Computed values

C [Fd-3m], Ru on C's site, neutral / r2SCAN + T-matrix and Boltzmann transport (remark: this method missed its lab check; rough, as it's largely extrapolated to long waves) / kL (300 K, defect conc. 1e21 cm⁻³) 132 W m-1 K-1
H3PO4 attack on a Si(NH2)3-N(CH3)SiH3 cluster representing SiCN with Si–N bond rupture in aqueous medium, 3 further explicit waters, etchant at 1 mol/L, associative path / ωB97M-V/SMD//B3LYP-D4 (remark: this method missed its lab check; probably overstates the barrier, as another protonated group would leave first; ωB97M-V's Si-N barriers are far below those from measured etch rates) / gas-phase electronic contribution to the activation free energy at 25 °C 120.1 kJ mol⁻¹ / implicit solvation term in ΔG‡ (25 °C) -60.4 kJ mol⁻¹ / ΔZPE term of the free-energy barrier ΔG‡ at 25 °C -13.7 kJ mol⁻¹ / thermal enthalpy term in the activation free energy at 25 °C -3.3 kJ mol⁻¹ / activation entropy term −TΔS‡ at 25 °C 7.5 kJ mol⁻¹
amorphous SiO2 surface model (OH coverage = 4.1 nm⁻²), band of the C-C stretch of CH bonded to two C (mixed with the bend of CH bonded to two C; the 2nd highest in wavenumber of 4 such; one mode per cell) at the reacting site after the step O-H* + SiPh(OMe)3 → O-SiPh(OMe)2* + MeOH, 1.5 nm² cell / r2SCAN+rVV10 (remark: one small patch, and a learned potential made the glass; the product may have lower forms) / average length of the stretching bonds 1.394 angstrom / bond-parallel Cartesian force constant k∥ between the two bonded atoms 31.9 eV/Å² / fraction of the band's vibrational character from the assigned motion 66 %
bare (101) surface of anatase TiO2, Cl atom (in Cl3Hf; bonded to Hf, and to Ti of the surface; one of 2 alike) of the adsorbed product of the step HfCl4 → HfCl3* + Cl*, coverage 0.86 per nm² / PBEsol ΔSCF on r2SCAN+rVV10 geometries (remark: its lab check passed, but had no case like this; the product may have lower forms) / Cl 2p3/2 core ionization energy (relative to the vacuum level of the surface with no adsorbate, calibrated using one experimental peak) 203.75 eV